EuHBr (100) surface (space group P4/nmm, #129), t_film = 6.1 Å | HISS | calculated energy band gap: 2.82 eV